Simulation summary

Within r2SCAN+DMFT at 600 K with no U on the anions, paramagnetic, from the conductivity under 0.5 eV, MgN$_3$Ti$_2$ [No. 164] (double counting: following, bands: r2scan, kelvin: 600, wavelength: 633) is found to have a plasma energy ħω_p from σ$_1$(ω) below 0.5 eV in dynamical mean-field theory of 3.70 eV. Be$_2$CoNi [No. 225] was studied in DFT (PBEsol), where its volumetric mass density equals 6.64 g/cm³, its E$_{hull}$ (compound itself excluded from the hull) equals -3 meV/atom and its DOS at the Fermi level equals 0.36 per eV per atom. AlNi$_2$Zr [No. 225] was studied in DFT (r2SCAN), where its ρ(300 K) equals 57.6 μΩ cm. NiAs-type BaO [No. 194] (carriers: electrons) was studied in a thermal average over PBEsol's bands (fitted to HSE06's), where its HSE06 conductivity effective mass of electrons equals 0.579 m₀. MnBeB3 [Pmn21] was studied in DFT (r2SCAN), where its magnetic moment equals 0.00 μ_B/atom. F$_2$MgO$_2$Sn [No. 51] was studied in hybrid DFT (HSE06), where its theoretical VBM–CBM gap equals 3.47 eV. TiTaB2 [P21/m] was studied in DFT (r2SCAN), where its modulus of rigidity (G) equals 213 GPa and its elastic modulus equals 500 GPa. Within hybrid DFT (HSE06), diamond (C) is found to have a theoretical direct gap E$_g$^dir of 7.01 eV. In the lab, it shows a smallest direct gap of 7.0 eV (diamond, approximate, optical spectrum threshold).